Calculations on an inhibitor layer of butanethiol (bound by BuSH → C4H9S* + ½ H2) on Ru(0001) slab carrying a complete H adlayer in the fcc hollows (lateral cell area: 1.57 nm²) with RPBE//r²SCAN+rVV10 (remark: r2SCAN+rVV10 missed its lab check on layers' densities and losses; this layer may not form) yield a reaction energy per molecule for raising the grafting density from 0 to 0.6 nm⁻² of 0.62 eV.
With RPBE//r²SCAN+rVV10, we obtain for an inhibitor layer of (dimethylamino)dimethyl(3,3,3-trifluoropropyl)silane (bound by SiMe2(C2H4CF3)(NMe2) → SiC6H13NF3* + CH3*) on clean (110) surface of tungsten (lateral cell area: 1.48 nm²) (remark: r2SCAN+rVV10 missed its lab check on layers' densities and losses; this form may be reached only by further steps) a reaction energy per molecule for raising the grafting density from 0 to 0.7 nm⁻² of -0.45 eV.
Calculations on an inhibitor layer of CF3C2H4SH (bound by CF3C2H4SH + OH* → C3H4SF3* + H2O) on amorphous HfO2 with 6.7 OH per nm² (1.19 nm² cell) with optB88-vdW//r²SCAN+rVV10 (remark: r2SCAN+rVV10 missed its lab check on layers' densities and losses; one patch of a glass that a learned potential made) yield a reaction energy per molecule for raising the grafting density from 0 to 0.8 nm⁻² of -0.23 eV.
Calculations on an inhibitor layer of ethanol (bound by EtOH → C2H5O* + ½ H2) on uncovered cubic TaN(100) in a distorted form (lateral cell area: 1.54 nm²) with rev-vdW-DF2//r²SCAN+rVV10 (remark: r2SCAN+rVV10 missed its lab check on layers' densities and losses; its electronic state is in doubt) yield a reaction energy per molecule for raising the grafting density from 0 to 0.6 nm⁻² of -1.78 eV.
Calculations on an inhibitor layer of (dimethylamino)trimethylsilane (bound by SiMe3(NMe2) → SiC5H14N* + ½ H2) on bare Ir(111) (1.59 nm² cell) with RPBE//r²SCAN+rVV10 (remark: r2SCAN+rVV10 missed its lab check on layers' densities and losses) yield a reaction energy per molecule for raising the grafting density from 0 to 0.6 nm⁻² of 0.87 eV.
With optB88-vdW//r²SCAN+rVV10, we obtain for an inhibitor layer of p-toluidine (bound by toluidine → C7H8N* + ½ H2) on TiN (100), bare (lateral cell area: 1.78 nm²) (remark: r2SCAN+rVV10 missed its lab check on layers' densities and losses) a reaction energy per molecule for raising the grafting density from 0 to 0.6 nm⁻² of -1.31 eV.
Calculations on an inhibitor layer of (dimethylamino)trimethylsilane (bound by SiMe3(NMe2) → SiC4H12N* + CH3*) on W-terminated WC(0001), bare (lateral cell area: 0.88 nm²) with r²SCAN+rVV10 (remark: this method missed its lab check on layers' densities and losses; another form of the layer is likelier; sensitive to the site; this form may be reached only by further steps) yield a reaction energy per molecule for raising the grafting density from 0 to 1.1 nm⁻² of -3.64 eV.
With r²SCAN+rVV10, we obtain for an inhibitor layer of hexanethiol (bound by HexSH → C6H13S* + ½ H2) on clean (110) surface of molybdenum (lateral cell area: 1.54 nm²) (remark: this method missed its lab check on layers' densities and losses) a reaction energy per molecule for raising the grafting density from 0 to 0.7 nm⁻² of -3.25 eV.
Calculations on an inhibitor layer of aniline (bound by aniline + OH* → C6H6N* + H2O) on GaN(0001) with every outermost Ga atom capped, 75% by OH and 25% by H2O (lateral cell area: 1.05 nm²) with optB88-vdW//r²SCAN+rVV10 (remark: r2SCAN+rVV10 missed its lab check on layers' densities and losses; sensitive to the site; some protons have moved; the slab has a lower form; this layer may not form) yield a reaction energy per molecule for raising the grafting density from 0 to 1 nm⁻² of -0.02 eV.
Calculations on an inhibitor layer of butanethiol (bound by BuSH → C4H9S* + H*, opening a bond of the surface) on Si0.5Ge0.5(100), with OH on each dimer's Si and H on its Ge, on alternate sides of the row (1.22 nm² cell) with rev-vdW-DF2//r²SCAN+rVV10 (remark: r2SCAN+rVV10 missed its lab check on layers' densities and losses; this layer may not form) yield a reaction energy per molecule for raising the grafting density from 0 to 0.8 nm⁻² of -0.81 eV.
Calculations on an inhibitor layer of dichlorodimethylsilane (bound by SiMe2Cl2 → SiC2H6Cl* + Cl*) on clean (111) surface of copper (lateral cell area: 1.48 nm²) with r²SCAN+rVV10 (remark: this method missed its lab check on layers' densities and losses; this layer may not form) yield a reaction energy per molecule for raising the grafting density from 0 to 0.7 nm⁻² of -1.19 eV.
Calculations on an inhibitor layer of butanethiol (bound by BuSH → C4H9S* + ½ H2) on clean (111) surface of rhodium (lateral cell area: 0.99 nm²) with r²SCAN+rVV10 (remark: this method missed its lab check on layers' densities and losses) yield a reaction energy per molecule for raising the grafting density from 0 to 1 nm⁻² of -2.44 eV.
With RPBE//r²SCAN+rVV10, we obtain for an inhibitor layer of (dimethylamino)trimethylsilane (bound by SiMe3(NMe2) → SiC5H14N* + ½ H2) on uncovered t-W2N(001), β-Mo2N prototype (lateral cell area: 1.46 nm²) (remark: r2SCAN+rVV10 missed its lab check on layers' densities and losses; its electronic state is in doubt; the slab has a lower form) a reaction energy per molecule for raising the grafting density from 0 to 0.7 nm⁻² of 0.21 eV.